With MN15-L, we obtain for NaMgYI6 (P312) (remark: doubtful) an effective mass of electrons of 0.77 m_e. With r2SCAN+D3(BJ), we obtain for monoclinic C2H6Zn (P21/c) (at 1 GPa) a directional harmonic mean hole mass ⟨1/m_h*⟩⁻¹ of 1.603 m_e. Calculations on tetragonal LaMnP2V (I-4m2) with rVV10 (remark: doubtful) yield an orbital part of the moment on the most strongly magnetic element of 0.030 μ_B, a Hill-averaged Poisson ratio of 0.318, a polycrystalline longitudinal sound velocity of 4.991 km s⁻¹, an isotropic aggregate V_S of 2.579 km s⁻¹ and a Debye temperature from elastic constants of 329.4 K. With r²SCAN, we obtain for rhombohedral Al4As4B3Sb3 (R3m) a V/N of 21 Å³/atom. Calculations on tetragonal NbSbTi (I4mm) with HSE06 yield a c13 of 91.79 GPa, a c33 of 340.2 GPa, a c44 of 85.91 GPa, a Hill-averaged Poisson ratio of 0.258, a polycrystalline longitudinal sound velocity of 5.886 km s⁻¹ and an isotropic aggregate V_S of 3.363 km s⁻¹. With PBEsol, we obtain for Ti4Ga2S (C2/m) a N(E) within ~0.2 eV of E_F of 0.775 states/eV per atom. Calculations on trigonal As2Ga3InSb2 (P3m1) with PET-OMAD-S (machine-learned potential) yield a c44 of 22.65 GPa, a Hill-averaged Poisson ratio of 0.286, an empirical Vickers hardness estimate of 3.786 GPa, a polycrystalline longitudinal sound velocity of 3.890 km s⁻¹, an isotropic aggregate V_S of 2.131 km s⁻¹ and a Debye temperature from elastic constants of 235.9 K. Calculations on cubic hydrogen iodide (Fm-3m) (at 1.5 GPa) with LDA yield a N(E) within ~0.2 eV of E_F of 0.503 states/eV per atom and an average Fermi velocity of 6.206 10⁵ m/s. Calculations on tetragonal AlCuMg2Se4 (I-42m) with PBEsol yield a formation energy from the elements of -0.9 eV atom⁻¹. Calculations on cubic FeGaMnMo (F-43m) with r²SCAN (remark: without LO-TO splitting) yield a highest-frequency Γ mode without LO–TO splitting of 300 cm-1. With EAM (force field), we obtain for Co2Pt2Cu3 (R3m) a V/N of 12 Å³/atom. With PET-MAD-S 1.6+D3(BJ) (machine-learned potential), we obtain for monoclinic C2I4O2Pt2 (C2/c) (-2.25% biaxial strain in the (001) plane) a V/N of 28 Å³/atom.